* orthorhombic ZnBa₂S₃ in Pnma: WC me* 0.53 m0
* hexagonal ordered Si₀.₅Sn₀.₅ in P6₃mc, started as P63mc (form 1): LDA (remark: doubtful: it includes the strain energy of another functional's geometry) E − E(R3m) 2.13 meV/atom